orthorhombic titanium disilicide in Fddd, No. 70, random distribution of Re on the Ti sublattice, concentration 36% on the titanium sublattice, 11.9 per 100 sites overall / r2SCAN on PBEsol geometries / density of states at the Fermi level 0.32 states/(eV atom)
amorphous Cr3Si, melt-quenched, begun with parallel moments / r2SCAN on PBEsol geometries (remark: from only one cell; this functional tends to overestimate metals' moments; a learned potential made the glass) / density of states at the Fermi level 0.75 states/(eV atom) / energy above the Pm-3n crystal 0.355 eV/atom
ScAl in Pm-3m, free-standing 1.26 nm diameter [111] nanowire, 38 atoms per repeat, as Al19Sc19 / PBEsol on rescaled r2SCAN geometries (remark: partly reconstructed from the ideal cut; functionals differ widely on its moments) / density of states at the Fermi level 1.19 states/(eV atom)
hexagonal titanium in P6_3/mmc, No. 194, unsupported 1.86-nm-thick nanosheet with (0001) faces, made, number of atomic layers N = 8 / PBEsol on rescaled r2SCAN geometries (remark: functionals differ widely on its moments) / density of states at the Fermi level 1.39 states/(eV atom)
cubic triniobium aluminide in Pm-3n, No. 223, isolated [100] wire in vacuum, 0.42 nm in diameter,, 4-atom AlNb3 repeat unit / PBEsol on rescaled r2SCAN geometries / density of states at the Fermi level (broadened, with the Fermi level inside its gap) 0.0019 states/(eV atom)
cubic nickel monoaluminide in Pm-3m, No. 221, random distribution of Zn on the Al sublattice, concentration 50% on the aluminum sublattice, 25.0 per 100 sites overall / DFT-PBEsol / density of states at the Fermi level 0.48 states/(eV atom)
cubic copper in Fm-3m, No. 225, random distribution of Zn on the Cu sublattice, c = 12.0/100 per lattice site / DFT-PBEsol / density of states at the Fermi level 0.29 states/(eV atom)